Simulation summary

r2SCAN+rVV10 run on ZnAu2F8 (C2/m, #12) (remark: doubtful) finished: CBM effective mass = 1.17 m_0
MGGAC run on Ag2Pb2S3 (C2/m, #12) finished: CBM effective mass = 0.33 m_0
EV93 run on Li2YScSe4 (P2/m, #10) (remark: doubtful) finished: CBM effective mass = 0.60 m_0
TASK run on FrKCl2 (R-3m, #166) finished: CBM effective mass = 0.48 m_0
PBEsol run on GaAsSSe3 (P1, #1) finished: CBM effective mass = 0.52 m_0
mTASK run on LuClI2 (P2_1/m, #11) (remark: doubtful) finished: CBM effective mass = 0.98 m_0
PBEsol run on CuHg2AlS4 (I-4, #82) (remark: doubtful: the gap is so narrow that the bands may be inverted) finished: CBM effective mass = 0.05 m_0
MS1 run on Ca3GeF2 (Cmcm, #63) finished: CBM effective mass = 0.19 m_0
r2SCAN-L run on Al3In3P4As2 (P3m1) (remark: doubtful) finished: CBM effective mass = 0.12 m_0
PBEsol run on CdZn2Se2S (Cc, #9) finished: CBM effective mass = 0.10 m_0
PBEsol run on CaSiAs2 (I-42d, #122) finished: CBM effective mass = 0.45 m_0
HLE16 run on MgGeO3 (P2_1/m, #11) finished: CBM effective mass = 0.53 m_0
r2SCAN run on Ca3SnSe4 (Cmmm) (remark: doubtful) finished: CBM effective mass = 0.44 m_0
AM05 run on Bi2ZrO5 (Cmc2_1, #36) (remark: doubtful) finished: CBM effective mass = 0.50 m_0
HSE06 run on Sn5SSe2Te2 (R3m, #160) finished: CBM effective mass = 0.19 m_0
LDA run on Be2SbN3 (Cmc2_1, #36) finished: CBM effective mass = 0.31 m_0
optB88-vdW run on Ca2HfZrO6 (C2/m, #12) finished: CBM effective mass = 0.77 m_0
r2SCAN run on SrPb2O2F2 (C2/m, #12) finished: CBM effective mass = 0.82 m_0
PBEsol run on Ca3MgAs2N6 (P1, #1) finished: CBM effective mass = 0.34 m_0
LDA run on TlS3Cl (R3m) finished: CBM effective mass = 3.61 m_0
r2SCAN run on Ba2BO3Cl (P-3m1, #164) finished: CBM effective mass = 0.59 m_0
WC run on NaLuPoTe (R3m, #160), 1:1 superlattice finished: CBM effective mass = 0.43 m_0
r2SCAN run on Zn7SeS5Te (Cm, #8) finished: CBM effective mass = 0.17 m_0
HISS run on Zn2Sn2As3Sb (C2) finished: CBM effective mass = 0.06 m_0
vdW-DF2 run on LiAuH2 (R-3m, #166) finished: CBM effective mass = 0.19 m_0
r2SCAN run on YScO2S (P4mm, #99) finished: CBM effective mass = 0.85 m_0
LDA run on MgGa2GeN4 (I-42m, #121) finished: CBM effective mass = 0.21 m_0
PBEsol run on CaAg2Te2 (P-3m1, #164) finished: CBM effective mass = 0.11 m_0
LDA run on Be2SnSiP4 (I-4, #82) finished: CBM effective mass = 0.33 m_0
r2SCAN run on Al2SnS (I-42d, #122) finished: CBM effective mass = 0.33 m_0
LDA run on RbCa2O6At (R-3, #148) finished: CBM effective mass = 0.68 m_0
PBEsol run on CsVF3 (Pm-3m, #221) (remark: doubtful) finished: CBM effective mass = 1.62 m_0